When a C atom (in C7H11NZr; bonded to H, 2 C and Zr; one of 5 alike) of the adsorbed product of the step O-Zr(C5H5)(NMe2)2* + H → O-Zr(C5H5)(NMe2)* + HNMe2 (earlier: ZrCp(NMe2)3 binds at O-H and loses NMe2 as HNMe2) on α-cristobalite SiO2(101) with 4.9 Q³ silanols/nm² (coverage 0.61 × 10¹⁴ cm⁻²) is calculated with r2SCAN ΔSCF on r2SCAN+rVV10 geometries (remark: its lab check passed, but had no case like this; the product may have lower forms), the C 1s core-level binding energy (CLBE, from the surface's pre-adsorption vacuum level, aligned to one measured peak) is 289.67 eV.
When a C atom (bonded to 2 H, N and C) of intact adsorbed BuNH2 on Mo(110) (clean surface) (coverage 0.89 × 10¹⁴ cm⁻²) is calculated with r2SCAN ΔSCF on r2SCAN+rVV10 geometries (remark: its lab check passed, but had no case like this), the C 1s core-level binding energy relative to EF (calibrated against one experimental peak) is 286.10 eV.